First-principles data

PBEsol on rescaled r²SCAN geometries predicts that C trapped at a vacancy of Ru in RuO2 in P42/mnm (remark: not checked against measurements; run without spin, though r2SCAN would give the crystal moments) has a log10 of the vacancy concentration per host atom required to trap 50% of the C at 100 °C of -55.4, a log10 of the vacancy concentration per host atom required to trap 50% of the C at 400 °C of -30.8 and a log10 of the vacancy concentration per host atom required to trap 50% of the C at 800 °C of -19.4.